formula	space group	functional	result
Sr2PdCu2	C2/c	r2SCAN	average Bader volume of Sr 20.3 Å^3; average Bader volume of Pd 29.6 Å^3; average Bader volume of Cu 22.1 Å^3
V10Ge6C	P-31m, #162	r2SCAN	average Bader volume of V 10.5 Å^3; average Bader volume of Ge 17.8 Å^3; average Bader volume of C 11.1 Å^3